Calculated properties

Calculations on Ge$_3$Sb$_2$O$_9$ (#176) with derived from HSE06, and from the study of self-trapping (r2SCAN+rVV10, with the carrier's self-interaction removed), with any spin-orbit correction yield a computed conduction band minimum relative to the small hole polaron level, with any spin-orbit correction to E$_g$ of 3.74 eV.

Calculations on PbMg2Zn7SnTeO16 (C2221) with r2SCAN meta-GGA yield a mean atomic volume of 11.5 Å³ per atom.

Calculations on P$_2$O$_5$ (#150) with r2SCAN meta-GGA yield a computed minimum direct energy gap of 5.36 eV.

With r2SCAN meta-GGA, we obtain for TiIr$_4$Ga$_3$ (#229) (remark: the magnetic order is undecided) a magnetization M of 0.06 μB/atom.

Calculations on the (100) surface of (NH4)6Tl3Mg8RuF27 (P1) with r2SCAN meta-GGA yield an E$_{surf}$ of 0.66 J/m2.

Calculations on La$_2$GaOBrF (#63) with r2SCAN+rVV10 yield a mean atomic volume of 20.8 Å³ per atom.

With r2SCAN+rVV10, we obtain for β-PbO$_2$ (#136) a mass density of 9.49 g cm⁻³, an energy above the lowest-energy combination of other phases of -54 meV atom⁻¹, an E$_{coh}$ per atom of 3.96 eV/atom and an electronic density of states at the Fermi level N(E$_F$) of 0.04 per eV per atom. As measured, it has a density of 9.63 g/cm³ (plattnerite, calculated from X-ray cell) and a cohesive energy of 970.7 kJ/mol, or 3.354 eV per atom (standard enthalpy of atomisation at 298 K).

Calculations on PtSi$_2$ (#225) with GGA-PBEsol yield a shear elastic modulus of 22 GPa and an elastic modulus (E) of 63 GPa.